First-principles data

formula & symmetry & system & theory & remark & VBM depth below vacuum [eV] \\
\hline
Sn4PtS9Se & Cm & sheet, 2 layers & r2SCAN+D3(BJ) & doubtful & 6.79 \\
rutile GeO2 & - & (100) face, 8.9 Å thick & GGA-PBEsol & - & 8.40 \\
monoclinic Ba3Zn2P4 & C2/m, no. 12 & (010) face, 6.5 Å thick & HSE06 hybrid DFT & doubtful: the cells may differ in a second way, such as a distortion that only some of them made, so their differences needn't come from the stated change & 2.88 \\
In2AlPSb2 & I-4m2 & (100) surface, 6.6 Å film & DFT-LDA & - & 4.90 \\
orthorhombic Ga5N2P3 & Imm2, no. 44 & (100) face, 5.4 Å thick & HSEsol & - & 5.73 \\
rhombohedral HfSe2 & R-3m, no. 166 & two-dimensional crystal, 2-layer & r2SCAN+D3(BJ) & - & 5.87 \\
orthorhombic GaAl2PAs2 & Immm, no. 71 & (100) face, 3.6 Å thick & GGA-PBEsol & - & 4.88 \\
trigonal Ti2SnO6 & P-31m, no. 162 & (11-20) face, 10.0 Å thick & optPBE-vdW & - & 7.64 \\
trigonal MgZn2SSe2 & P3m1, no. 156 & (11-20) face, 6.0 Å thick & HSE06 hybrid DFT & - & 6.48 \\
SrIrO4 & C2/c & (001) surface, 10.2 Å film & MGGAC & - & 5.70 \\
tetragonal SrCuSeF & P4/nmm, no. 129 & (100) face, 6.0 Å thick & N12-SX & - & 3.62 \\
trigonal Ca2Au2PSb & P3m1, no. 156 & (11-20) face, 6.7 Å thick & GGA-PBEsol & - & 4.43 \\
orthorhombic Ba2PbF6 & Immm, no. 71 & (100) face, 6.4 Å thick & DFT-LDA & - & 5.72 \\
CoFCl & - & neutral Co vacancy in a sheet, 36-atom cell & HISS & doubtful & 8.46 \\
monoclinic SrInClBr2 & P21/m, no. 11 & (010) face, 14.1 Å thick & vdW-DF3-opt2 & - & 5.83 \\
monoclinic Ca2CrNbO6 & P21/c, no. 14 & (010) face, 8.2 Å thick & GGA-PBEsol & not the ground state & 4.11 \\